Crystal; Symmetry; Case; Theory; Remark; Result
wurtzite GaN; P63mc; Li on Ga's site, charge -1, spin 1/2, about C3v symmetry; DD-PBE0 on HSE06 geometries; -; "integrated spin density summed over all Ga sites -0.02 electrons; integrated spin density summed over all Li sites 0.02 electrons; integrated spin density summed over all N sites 1.00 electrons"
single W adatom on one layer of pseudomorphic Nb on Ta(110); -; -; RPBE; "not checked against measurements; the added element's arrangement is assumed"; Ea for hopping along the fast-diffusion direction 0.547 eV
bare monoclinic HfO2(-111); -; reaction Hf* + MoF6(g) → [1 Mo in Hf's place, with 2 F adsorbed]* + HfF4(g) at a top Hf atom (originally bonded to 6 O), 1.31 nm² cell; rev-vdW-DF2//r2SCAN+rVV10; not checked against measurements; energy of reaction for the conversion -2.10 eV
wurtzite AlN with Lu on 8.33% of the cation sites; -; (0001) film at 0% biaxial strain, one quasi-random Al44Lu4N48 cell; r²SCAN; not checked against measurements; "a lattice parameter 3.160 Å; c lattice parameter 5.017 Å"
β-Si₃N₄; -; Fe at an interstitial site (Feᵢ), charge +2, spin 2, about Ci symmetry, nucleus: N with 3 Si at 1.76 to 1.78 Å and 1 Fe at 2.38 Å, 2.38 Å from the atom with the most spin, mean of 6 alike; DD-PBE0 on HSE06 geometries; -; "¹⁴N Fermi contact hyperfine constant 2.49 MHz; ¹⁴N dipolar HFCC A_dip (A∥ = A_iso + 2A_dip) 0.80 MHz; CQ(¹⁴N) -1.17 MHz; site spin magnetisation (Voronoi-cell integration) 0.036 electrons"
amorphous In-Ga-Zn oxide (In:Ga:Zn = 1:1:2); -; "O atom (bonded to 4 Zn; 3.32 Å from the defect) at an O vacancy holding one H (charge +1; as H on metal; the missing O was bonded to 1 Ga and 2 Zn; nearest metals Zn at 1.7 Å, Zn at 1.8 Å, Ga at 2.6 Å, Zn at 3.1 Å and Ga at 3.2 Å)"; r²SCAN; "not checked against measurements; a learned potential made the glass; without the cell's charged background, about 0.2 eV higher per unit of positive charge; with the core hole its sign may differ"; "ΔEB(O 1s, initial state) with respect to the pristine-film O average 0.19 eV; initial-state ΔBE(O 1s) vs. the same atom without the defect 0.04 eV"
elementary step Ti(NH₂)Br₄* → Ti(NH₂)Br₃* + Br* at the N/Ti-terminated (100) surface of TiN; -; -; harmonic transition-state theory on RPBE//rev-vdW-DF2; -; "log10 k_fwd (s⁻¹) at 200 °C 7.6; log10 k_fwd (s⁻¹) at 300 °C 8.5; log10 k_fwd (s⁻¹) at 400 °C 9.1; base-10 logarithm of the per-site reverse rate constant in s⁻¹ at 300 °C and unit coverages 0.7"
beta-Ga2O3; C2/m; Mn on Ga's site, charge 0, spin 2, on the Ga site with 6 O at a mean 2.00 Å, about C1 symmetry, nucleus: Ga with 4 O at 1.81 to 1.87 Å, 3.35 Å from the atom with the most spin; HSE06; the isotropic part lacks core polarization; "smallest-magnitude principal value of the ⁶⁹Ga hyperfine tensor 6.06 MHz; gallium-69 hyperfine parameter along the principal axis of second-strongest coupling 6.88 MHz; principal value of A(⁶⁹Ga) with the greatest magnitude 8.17 MHz"
adsorbed [Ir(acac)(CO)₂] on the (211) surface of iridium; -; acac: acetylacetonate; optB88-vdW//rev-vdW-DF2; the same calculation in rev-vdW-DF2 missed its lab check; "adsorption energy, with more negative values meaning stronger binding -4.24 eV; energy of formation from Ir(s), CH₄(g), H₂O(g) and H₂(g) 5.07 eV"
amorphous In-Ga-Zn-O (In:Ga:Zn = 1:3:6); -; "O atom (bonded to 2 Ga and 1 Zn; to 3 Ga and 1 Zn without the defect; 2.08 Å from the defect) at an O vacancy (charge 0; the missing O was bonded to 2 Ga and 1 Zn; nearest metals Ga at 1.3 Å, Ga at 1.7 Å, Zn at 2.3 Å, Ga at 3.1 Å and Zn at 3.1 Å)"; LAK on r2SCAN geometries; "such values missed their lab check; a learned potential made the glass; the sign means little, as η is near 1"; ¹⁷O quadrupolar coupling constant C_Q 2.67 MHz
orthorhombic (Pca2_1) Hf₀.₅Zr₀.₅O₂(111) ferroelectric capacitor with Ru(0001) electrodes at zero bias; -; 6 cation planes thick, ordered alloy, hcp Ru strained to fit the film, abrupt single-domain model, polarization counted from cubic fluorite, polarized from bottom to top, with one added H atom just above cation plane 1 from the bottom (by its place in the cubic fluorite), one per 45 Å², neutral cell, planes counted from the interface that the polarization points away from; r2SCAN+rVV10; not checked against measurements; "band shift ΔE in cation layer 1 (defective minus pristine, Fermi levels aligned) -0.16 eV; band shift ΔE in cation layer 2 (defective minus pristine, Fermi levels aligned) -0.27 eV; band shift ΔE in cation layer 3 (defective minus pristine, Fermi levels aligned) -0.21 eV; band shift ΔE in cation layer 4 (defective minus pristine, Fermi levels aligned) -0.12 eV; band shift ΔE in cation layer 5 (defective minus pristine, Fermi levels aligned) -0.06 eV; band shift ΔE in cation layer 6 (defective minus pristine, Fermi levels aligned) 0.00 eV"
Mo(110)-(2×1) with 0.5 ML of O in threefold hollow sites; -; I atom (bonded to Hf) of intact adsorbed HfI4, surface concentration Γ = 0.89 nm⁻²; PBEsol ΔSCF on r2SCAN+rVV10 geometries; "its lab check passed, but had no case like this; a charge-transfer final state, so the main line may lie higher"; I 3d5/2 XPS peak position on a Fermi-referenced binding-energy scale calibrated with one measured line 619.37 eV
single Re atom on suspended single-layer 1H-WS₂ with one V_S in the top face; -; at the top of the penetration barrier; r2SCAN+rVV10; -; "out-of-plane position relative to the sheet centre plane -2.91 Å; Bader partial charge of rhenium 0.69 e; site-projected moment of Re (Hirshfeld scheme) 3.22 μB; net spin moment 3 μB; shortest Re–S distance d_min 2.24 Å; shortest Re–W distance d_min 3.15 Å"
amorphous In-Ga-Zn-O (In:Ga:Zn = 4:2:3); -; "hydroxyl's H at interstitial H (charge -1; with two electrons trapped on metals)"; r²SCAN; "such values missed their lab check, which had only other elements; a learned potential made the glass; most sites may ionize in a larger cell; some sites include a lasting rearrangement of the glass; most sites are probably less stable than at charge +1"; "absolute ²H quadrupole coupling constant C_Q, averaged over 23 sites 0.229 MHz; ²H nuclear quadrupole coupling constant C_Q (absolute value, minimum over 23 sites) 0.117 MHz; ²H nuclear quadrupole coupling constant C_Q (absolute value, maximum over 23 sites) 0.290 MHz; spread (1 s.d.) in the absolute value of the nuclear quadrupole coupling constant C_Q of ²H among 23 sites 0.049 MHz; arithmetic mean of the ²H C_Q magnitudes at the 3 sites where the O carrying the H is bound to 1 Ga and 1 Zn 0.187 MHz; size of the quadrupole coupling C_Q of ²H (mean over the 4 sites where its O is bonded to 2 In) 0.229 MHz"
CHCCH on the Al-terminated (100) surface of RuAl; -; -; rev-vdW-DF2; this method missed its lab check; ΔE_form (ref. CH₄(g) and H₂(g)) 4.24 eV
adsorbed layer of H atoms on Si/Ti-terminated Ti₅Si₃(0001); -; surface cell area 1.44 nm²; harmonic free energies on rev-vdW-DF2; "not checked against measurements; rough, and ignores reactions"; "steady coverage at thermodynamic equilibrium under 10 Pa H₂ at 200 °C 4.2 per nm²; steady coverage at thermodynamic equilibrium under 10 Pa H₂ at 300 °C 4.2 per nm²; steady coverage at thermodynamic equilibrium under 10 Pa H₂ at 400 °C 2.1 per nm²"
single Na atom on suspended single-layer 1H-NbS₂ with one V_S in the top face; -; -; r2SCAN+rVV10 on rev-vdW-DF2 geometries; "this method missed its lab check; noisy, as this method makes the sheet falsely magnetic; a site away from the opening is lower"; "−ΔE_ads at the most stable site, relative to the free atom 3.04 eV; ΔE_min (ref. adatom on pristine sheet) 0.19 eV"
SiO₂/Si(110); -; "Si atom (bonded to 4 Si at 2.33 to 2.38 Å; 3.8 Å from the defect's centre; 8.5 Å into the Si from the interface) at a Si vacancy (charge -1; spin moment 1 μB; 6.7 Å into the Si from the interface) in a stack"; PBEsol ΔSCF on HSE06 geometries; "atoms' shifts narrowly missed their lab check; one small model of the interface; the frozen core made Si's shifts 12% too large in test molecules"; "contribution of initial-state effects to the silicon 2p XPS shift compared with the same atom without the defect -0.35 eV; final-state contribution to the Si 2p core-level shift relative to the same atom without the defect -0.04 eV"
InAs; -; F atom occupying an As lattice site (F_As), net charge +2, off-centre F in the optimised geometry; PBEsol; -; "length of each of the 2 shortest F–In contacts, counting neighbors of F and of its unrelaxed position 2.24 Å; d(F–In) for the 3rd–4th closest In atoms among the neighbours of F and of its original site 3.71 Å"
electron-induced loss of a singly charged fluorine cation from gas-phase CoHF leaving neutral CoH and 2 free electrons; -; -; ωB97M-V//ωB97X-D3(BJ); not checked against measurements; thermochemical reaction threshold ΔE(0 K) 22.34 eV
amorphous In-Ga-Zn-O (In:Ga:Zn = 3:1:2); -; O atom (bonded to 2 In and 2 Zn at 1.99 to 2.15 Å), melt-quench model no. 1, without defects; LAK on r2SCAN geometries; "such values missed their lab check; a learned potential made the glass"; ¹⁷O quadrupolar coupling constant C_Q 1.63 MHz
gas-phase dissociation Ir(acac)(CO)⁺ → Ir(CO)⁺ + acac; -; acac: acetylacetonato; ωB97M-V//ωB97X-D3(BJ); not checked against measurements; 0 K dissociation energy 4.59 eV
second intermediate in the aqueous cleavage of the Si-Si bond of Si(OH)3-SiH2OH (a cluster model of silicon) by HF; -; "3 further explicit waters, etchant at 1 mol/L, associative path; at this point: with the bond broken and a new group on the center"; ωB97M-V/SMD//B3LYP-D4; -; "intrinsic atomic orbital (IAO) charge on the Si center 1.99 e; partial charge on the leaving silicon from intrinsic atomic orbital analysis 0.19 e; WBI(Si–F, new bond) 0.62"
the gas-phase reaction Al(CH3CH(CH2)CH3)2(CH3) → Al(CH3CH(CH2)CH3)(CH3) + CH3CH(CH2)CH3; -; -; a collision-limit estimate on CCSD(T)//PBE0-D3(BJ) with Lindemann falloff; not checked against measurements; log10 of the upper limit to the rate constant in s⁻¹ at 300 °C in 100 Pa of N₂ -9.7
oxygen vacancy with incorporated sulfur near the interface between amorphous HfO₂ and the amorphous In₃GaZn₂O₈ beneath it; -; in the amorphous HfO₂, 0.1 Å away from interface 1; HSE06; "one site in one model; one charge is only metastable; the glass itself may hold the carrier; includes a wider rearrangement of the stack; this method missed its lab check"; E(+2/+1) − EV, with EV of amorphous In₃GaZn₂O₈ 2.27 eV
atomic O adsorbed on hydroxylated MgO(111), with 13.1 bridging OH per nm²; -; at an adsorbate coverage of 1.09 per square nanometre; r2SCAN+rVV10; "not checked against measurements; at best metastable, as a reacted form is lower in r2SCAN+rVV10"; "Ead (negative values indicate attraction to the surface) -0.90 eV; adsorption energy relative to ½ O₂ 1.93 eV"
gaseous AsClBr2; -; name: dibromochloroarsine; ωB97M-V//ωB97X-D3(BJ); -; "As 4p character of the added electron's orbital in the geometry-optimised anion 69 %; Br 4p character of the added electron's orbital in the geometry-optimised anion 21 %; Cl 3p character of the added electron's orbital in the geometry-optimised anion 9 %; root-mean-square radius of the excess electron's orbital at the optimized anion geometry 2.0 Å"
Rh(111) at a terrace loading of 1.0 F/nm²; -; etch step *RhF2 + *F → RhF3(g) (the Rh is an adatom, and takes F from the terrace), 0.99 nm² surface cell; r2SCAN+rVV10; r2SCAN+rVV10's magnetism here may be an artefact; zero-point vibrational energy correction to the activation barrier -0.02 eV
H₂PO₄⁻-assisted hydrolysis of the Si–O bond in SiF₃-OSiH₃ (SiO₂ cluster model) in aqueous solution; -; extra explicit waters: 3, etchant: 1 M, mechanism: associative; ωB97M-V/SMD//B3LYP-D4; this method missed its lab check; "Gibbs energy of activation at 25 °C taken as the largest increase from the reactants or any preceding minimum on or off the reaction path 50.7 kJ mol⁻¹; log10 k (Eyring, per bond, k in s⁻¹, 25 °C, 1 M etchant) 3.9; base-10 logarithm of the second-order rate constant per bond in L/(mol·s) from the Eyring equation at 25 °C and infinite dilution 7.1"
CuAu-I ordered In₀.₅Ga₀.₅As; P4̄m2, No. 115; Sb atom occupying a Ga lattice site (Sb_Ga), In and Ga in alternate (001) planes (the real alloy is mostly random), charge +2, atom: Ga with 4 As at 2.46 to 2.53 Å, 4.2 Å from the defect; r2SCAN ΔSCF; "such values missed their lab check, which had only other elements; one k-point can split like atoms by about 0.3 eV"; "Ga 2p binding energy shift with respect to the pristine bulk 0.48 eV; initial-state contribution to the Ga 2p core-level shift relative to the perfect crystal 0.49 eV; final-state term of the Ga 2p CLS (referenced to the defect-free bulk) -0.01 eV"
wurtzite AlN with Zn on 12.5% of the cation sites and compensating vacancies on 4.17% of the N sites; -; stress-free, one quasi-random Al42Zn6N46 cell; r2SCAN+rVV10; not checked against measurements; "a lattice parameter 3.131 Å; c lattice parameter 5.016 Å"
reaction tmeda* → CH3N(CH3)CH2CHN(CH3)CH3* + H* on Al/Co-terminated CoAl(110); -; tmeda: tetramethylethylenediamine; optB88-vdW//rev-vdW-DF2; "the same calculation in rev-vdW-DF2 missed its lab check; the barrier may be too low, as DFT didn't follow the whole path"; "activation barrier relative to the adsorbed reactant 0.73 eV; apparent activation barrier, referenced to the gas-phase reactant -0.75 eV"